Computed values

Calculations on Rh–(cyclic CH2CHCHCHCHCH) fragment on the Rh(111) surface with rev-vdW-DF2 (remark: this method missed its lab check) yield a formation energy E_f with respect to solid rhodium and gaseous CH4 and H2 of 5.64 eV.
Calculations on Al-site Pt in w-aluminium nitride with r²SCAN yield a nearest-neighbour Pt–N distance, charge state -1 of 2.08 Å, a platinum displacement from the lattice site in the -1 charge state of 0.24 Å, a nearest-neighbour Pt–N distance, charge state -2 of 2.06 Å, a platinum displacement from the lattice site in the -2 charge state of 0.49 Å, a nearest-neighbour Pt–N distance, charge state -3 of 2.11 Å and a platinum displacement from the lattice site in the -3 charge state of 0.58 Å.
Calculations on Si–Br bond scission by OH⁻(aq) in the Si(SiH3)3–Br cluster representing a halogen-etched Si surface (3 further explicit waters, etchant at 1 mol/L, direct path with no adduct) with DLPNO-CCSD(T)/CBS//B3LYP-D4 plus ωB97M-V/SMD solvation (remark: this method missed its lab check; the change with temperature is unreliable; rough, as its top isn't a saddle) yield a decadic logarithm of the Eyring–Polanyi rate per bond in s⁻¹ at 80 °C with etchant at 1 mol dm⁻³ of 4.3.
With r2SCAN+rVV10, we obtain for an unsupported 16-cation-layer (101) slab cleaved from ferroelectric o-ZrO2 (Pca21) (polar axis c, bare, faces named by its polarization as cut) (remark: not checked against measurements; the film left that phase as it relaxed, and what it became depends on the search) a cation sublattice layer spacing L13–L14 (L1 at the positive face of the polarization P) of 1.758 Å, a cation sublattice layer spacing L14–L15 (L1 at the positive face of the polarization P) of 2.053 Å and a cation sublattice layer spacing L15–L16 (L1 at the positive face of the polarization P) of 1.499 Å.
With binary-encounter-Bethe (BEB) theory on Hartree-Fock orbitals with an ωB97M-V threshold, we obtain for gaseous SiH3(NHtBu) (name: (tert-butylamino)silane) (remark: not checked against measurements) a total electron-impact ionization cross section at 10 eV of 0.186 Å², a total electron-impact ionization cross section at 12 eV of 0.501 Å², a total electron-impact ionization cross section at 15 eV of 1.78 Å², a total electron-impact ionization cross section at 20 eV of 5.49 Å², a total electron-impact ionization cross section at 30 eV of 11.2 Å² and a total electron-impact ionization cross section at 50 eV of 15.8 Å².
Calculations on the reaction C2H4(g) → C2H4* (addition to dangling bonds; one C atom bonds to each site) at the two atoms of one dimer (bare Ge and bare Ge) on otherwise Cl-terminated Si(001)-(2×1) (2.36 nm² cell) with r2SCAN+rVV10 (remark: this method missed its lab check on barriers) yield an Ea from the adsorbed state of 0.27 eV, a transition-state energy relative to the separated reactants of -0.73 eV and a ΔE‡_rev of 1.04 eV.
With optB88-vdW//rev-vdW-DF2, we obtain for the reaction BHCl2* → BHCl* + Cl* on Ni(111) (remark: not checked against measurements) a reaction energy for separately adsorbed reactants and products of -0.65 eV.
With a collision-limit estimate on r2SCAN-D4//PBE0-D3(BJ) with Lindemann falloff, we obtain for the gas-phase reaction Rh(acac)(cod) → Rh(cod) + acac (acac: acetylacetonate, cod: 1,5-cyclooctadiene) (remark: not checked against measurements) a log₁₀ kub (s⁻¹), upper bound at T = 300 °C and p(N2) = 100 Pa of -17.4.
Calculations on the Li–Cs pair (neutral atoms, isolated) (lowest electronic state found) with scalar-relativistic r2SCAN yield a highest occupied molecular orbital (HOMO) energy at r = 0.1 Å of -2.93 eV, a highest occupied molecular orbital (HOMO) energy at r = 0.125 Å of -1.89 eV, a highest occupied molecular orbital (HOMO) energy at r = 0.15 Å of -2.09 eV, a highest occupied molecular orbital (HOMO) energy at r = 0.2 Å of -2.52 eV, a highest occupied molecular orbital (HOMO) energy at r = 0.25 Å of -2.49 eV and a highest occupied molecular orbital (HOMO) energy at r = 0.3 Å of -2.54 eV.
With RPBE//r2SCAN+rVV10, we obtain for the etch step *In + *OH + HCl(g) → *In-Cl + H2O(g) (HCl turning OH into H2O, with its Cl going to In; once the site has reacted with 1 HCl) on a-InGaZnO4 surface, no adsorbates (1.16 nm² cell) (remark: not checked against measurements; one patch of a glass that a learned potential made; other bonds change too; the reference surface relaxed to a lower form) a reverse barrier from the adsorbed products of 1.27 eV and an effective barrier including desorption, defined as the largest rise from any state to a later state of 0.84 eV.
With PBE0-D3(BJ), we obtain for gaseous WOCl4(py) (py: pyridine) a molecular dipole moment of 6.48 D, a highest occupied molecular orbital (HOMO) energy of -8.42 eV, a theoretical energy difference between the LUMO and the HOMO of 4.15 eV, a ZPE correction to the electronic energy of 263.5 kJ/mol, a standard molar entropy at 298 K of 493 J/(mol K) and a calculated harmonic wavenumber of the strongest IR absorption band of 363 cm-1.
Calculations on the gas-phase reaction SnEt4 + NH3 → SnEt3(NH2) + C2H6 with transition-state theory on r2SCAN-D4//PBE0-D3(BJ) (remark: not checked against measurements; the barrier from the reactants' complex may be much higher) yield a log10(k_obs/s⁻¹) under pseudo-first-order conditions, 100 Pa co-reactant, 200 °C of -14.1, a log10(k_obs/s⁻¹) under pseudo-first-order conditions, 100 Pa co-reactant, 300 °C of -11.1 and a log10(k_obs/s⁻¹) under pseudo-first-order conditions, 100 Pa co-reactant, 400 °C of -9.0.